Q: What does DFT-r2SCAN give for dysprosium/zinc selenide (110)?
A: The interface energy is -4.34 J/m².

Q: What does DFT-r2SCAN give for HfB2 on InGaAs2(001)?
A: The interface energy is 2.04 J/m².

Q: What does DFT-r2SCAN give for TaNi3/zinc selenide (001)?
A: The interface energy is 1.34 J/m².

Task: estimate the DFT-r2SCAN result for ScPt3/3C-SiC(110).
Answer: interface energy 1.56 J/m²

Q: What does DFT-r2SCAN give for ZrRu2/3C-SiC(110)?
A: The interface energy is 1.70 J/m².

Task: estimate the DFT-r2SCAN result for holmium/boron phosphide (110).
Answer: interface energy -1.99 J/m²

Q: What does DFT-r2SCAN give for LaSn3 on AlGaAs2(110)?
A: The interface energy is 0.28 J/m².

Q: What does DFT-r2SCAN give for V3Pd/indium phosphide (110)?
A: The interface energy is 0.26 J/m².

Task: estimate the DFT-r2SCAN result for Ni5Ga3 on ZnSe(001).
Answer: interface energy 1.16 J/m²

Q: What does DFT-r2SCAN give for Sc3Si5/silicon(001), with interfacial Er?
A: The interface energy is 0.57 J/m².

Q: What does DFT-r2SCAN give for lutetium monosilicide/silicon(110), with interfacial Ir?
A: The interface energy is 0.37 J/m².

Q: What does DFT-r2SCAN give for pentavanadium trisilicide/aluminum nitride (10-10)?
A: The interface energy is 3.03 J/m².

Q: What does DFT-r2SCAN give for Hf5Sn3/aluminum nitride (000-1)?
A: The interface energy is 1.86 J/m².

Q: What does DFT-r2SCAN give for tantalum trialuminide/silicon(110)?
A: The interface energy is 1.24 J/m².

Q: What does DFT-r2SCAN give for ZrMo2/aluminum nitride (0001)?
A: The interface energy is 1.65 J/m².

Q: What does DFT-r2SCAN give for tungsten/zinc selenide (001)?
A: The interface energy is 2.15 J/m².